molybdenum monocarbide (P-6m2, No. 187), Rh_Mo, rich limits set by the pure elements or spontaneous vacancies, ignoring other compounds / PBEsol on r²SCAN geometries (remark: not checked against measurements) / heat of solution of bulk rhodium at the Mo-rich limit 1.73 eV / heat of solution of bulk rhodium at the C-rich limit 1.28 eV